r2SCAN+rVV10 gives (2,4-dimethylpentadienyl)(ethylcyclopentadienyl)ruthenium adsorbed on clean Pt(111) (surface cell area 1.07 nm²) (remark: its electronic state is in doubt; the adsorbed molecule has a nearly broken bond) a d_min(Ru_molecule–Pt_surface) of 2.54 Å, a d_min(C_molecule–Pt_surface) of 2.08 Å, a maximum Ru-C bond elongation upon adsorption of 93 % and an adsorbate net charge from Bader analysis of 0.44 e.
r2SCAN+rVV10 gives bis(cyclopentadienyl)nickel adsorbed on a full inhibitor layer of aniline (bound by aniline → C6H6N* + ½ H2; 5.4 per nm²) on clean Cu(111) (surface cell area 1.48 nm²) a minimum distance between hydrogen atoms of the molecule and hydrogen atoms of the inhibitors of 2.11 Å, a z-position of the precursor Ni relative to the top heavy atom of the undisturbed layer of 3.7 Å and an adsorbate net charge from Bader analysis of 0.05 e.
r2SCAN+rVV10 gives the reaction [C6H15O3Si]* + HfCp2Me2 → Me* + [C6H15O3Si]Hf(C5H5)2Me* (HfCp2Me2 = bis(cyclopentadienyl)dimethylhafnium) at a full inhibitor layer of trimethoxy(propyl)silane (bound by Si(nPr)(OMe)3 → SiC6H15O3* + ½ H2; 1.9 per nm²) on clean Ru(0001) (surface cell area 1.57 nm²) (remark: not checked against measurements) a reaction energy with the products still adsorbed, referenced to the separated reactants of -0.27 eV.
transition-state theory on optB88-vdW//r2SCAN+rVV10 predicts that the reaction MoO2(acac)* + H2 → MoHO(OH)(acac)* on Cu2O(100) with 5.6 bridging OH per nm² (a model of copper's native oxide), carrying the product of O-H* + MoO2(acac)2 → O-MoO2(acac)* + Hacac (lateral cell area 1.43 nm², under 10 Pa of gas) (remark: not checked against measurements; the precursor's own reaction is doubtful; with estimated vibrations) has a log10 of the rate constant from the adsorbed state in s⁻¹ at 250 °C of -1.8.
r2SCAN+rVV10 gives the reaction Hf(NMe2)4 → C8H23HfN4* + H* (by C-H scission; Hf(NMe2)4 = tetrakis(dimethylamido)hafnium) at a full inhibitor layer of butanethiol (bound by BuSH + OH* → C4H9S* + H2O; 3.8 per nm²) on disordered RuO2 on Ru(0001) with an OH density of 3.8 nm⁻² (ruthenium native-oxide model) (surface cell area 1.57 nm²) (remark: an unconfirmed saddle; its electronic state is in doubt; one patch of a glass that a learned potential made) a Bader net atomic charge of the reacting Ru at the saddle point of 1.04 e, a Bader net atomic charge of the reacting O at the saddle point of -1.01 e, a Bader net atomic charge of the reacting C at the saddle point of 0.24 e and a Bader net atomic charge of the reacting H at the saddle point of 0.41 e.
transition-state theory on rev-vdW-DF2//r2SCAN+rVV10 gives the reaction Mo(MeCp)(CO)2(NO) → Mo(MeCp)(CO)(NO)* + CO (Mo(MeCp)(CO)2(NO) = dicarbonyl(methylcyclopentadienyl)(nitrosyl)molybdenum) at a full inhibitor layer of bis(dimethylamino)dimethylsilane (bound by SiMe2(NMe2)2 + H* → SiC4H12N* + C2H7N; 2.1 per nm²), less one molecule per cell, on amorphous SiO2 film surface with an areal OH density of 4.1/nm² (lateral cell area 1.45 nm², under 10 Pa of gas) (remark: not checked against measurements; one patch of a glass that a learned potential made; the reference layer relaxed to a lower form; the slab has a lower form; with estimated vibrations) a common logarithm of the net per-site reaction rate in s⁻¹ at 150 °C, competition from other reactions ignored of -20.0, a common logarithm of the net per-site reaction rate in s⁻¹ at 250 °C, competition from other reactions ignored of -16.6 and a common logarithm of the net per-site reaction rate in s⁻¹ at 350 °C, competition from other reactions ignored of -14.2.
optB88-vdW//r2SCAN+rVV10 gives an inhibitor layer of (dimethylamino)trimethylsilane (bound by SiMe3(NMe2) + H* → SiC3H9* + C2H7N) on amorphous Ta2O5 film surface with an areal OH density of 4.7/nm² (surface cell area 1.27 nm²) (remark: r2SCAN+rVV10 missed its lab check on layers' densities and losses; one patch of a glass that a learned potential made; the slab has a lower form) a saturation uptake per unit area, until sites run out or further molecules gain over 0.7 eV less than the first of 3.9 molecules per nm².
transition-state theory on ωB97M-V//r2SCAN+rVV10 gives the reaction [C4H9S]* + ZrCp(NMe2)3 → NMe2* + [C4H9S]Zr(C5H5)(NMe2)2 (ZrCp(NMe2)3 = (cyclopentadienyl)tris(dimethylamido)zirconium) at a full inhibitor layer of butanethiol (bound by BuSH + OH* → C4H9S* + H2O; 3.3 per nm²) on amorphous HfO2 film surface with an areal OH density of 6.7/nm² (lateral cell area 1.19 nm², under 10 Pa of gas) (remark: not checked against measurements; from a constrained structure, not a true saddle; one patch of a glass that a learned potential made; with estimated vibrations) an Arrhenius activation energy of the reaction from the adsorbed state at 250 °C of 1.11 eV, a log10 of the rate constant from the adsorbed state in s⁻¹ at 250 °C of -1.0, a log10 of the rate constant of the reverse reaction in s⁻¹ at 250 °C of 5.6 and a decadic logarithm of the reaction probability per incident molecule at 250 °C of -11.5.
transition-state theory on rev-vdW-DF2//r2SCAN+rVV10 predicts that the reaction Ru(tmm)(CO)3 → Ru(tmm)(CO)2* + CO (Ru(tmm)(CO)3 = tricarbonyl(trimethylenemethane)ruthenium) at a full inhibitor layer of aniline (bound by aniline + OH* → C6H6N* + H2O; 3.3 per nm²), less one molecule per cell, on hydroxylated hexagonal La2O3(0001), with 10.0 OH per nm² (1.20 nm² cell, gas at 10 Pa) (remark: not checked against measurements; the slab has a lower form; the surface has many forms, and lower ones may exist; with estimated vibrations) has a common logarithm of the net per-site reaction rate in s⁻¹ at 150 °C, competition from other reactions ignored of -17.9, a common logarithm of the net per-site reaction rate in s⁻¹ at 250 °C, competition from other reactions ignored of -14.7 and a common logarithm of the net per-site reaction rate in s⁻¹ at 350 °C, competition from other reactions ignored of -12.6.
HSE06-D3(BJ)//r2SCAN+rVV10 gives B2H6 adsorbed on hydrogen-passivated Si0.5Ge0.5(100)-(2×1) surface with a single H on every dimer atom (surface cell area 1.22 nm²) (remark: not checked against measurements; one random arrangement of the alloy) an E_ads of the molecule (negative = bound) of -0.27 eV.
transition-state theory on HSE06-D3(BJ)//r2SCAN+rVV10 gives H2O adsorbed on a full inhibitor layer of 2,2,6,6-tetramethyl-3,5-heptanedione (enol) (bound by Hthd + NH2* → C11H19O2* + NH3; 1.7 per nm²) on amorphous Si3N4, surface groups: 4.3 NH2/nm² + 4.3 NH/nm² (lateral cell area 1.16 nm², under 10 Pa of gas) (remark: r2SCAN+rVV10 missed its lab check on layers' densities and losses; one patch of a glass that a learned potential made; the slab has a lower form) a log10 of the fractional coverage of physisorbed or chemisorbed intact molecules in equilibrium with the gas at 250 °C, not counting reactions of -9.7.
rev-vdW-DF2//r2SCAN+rVV10 predicts that AlCl3 adsorbed on a full inhibitor layer of aniline (bound by aniline → C6H6N* + ½ H2; 2.6 per nm²), less one molecule per cell, on clean Mo(110) (surface cell area 1.54 nm²) (remark: not checked against measurements) has an E_ads of the molecule (negative = bound) of -3.04 eV.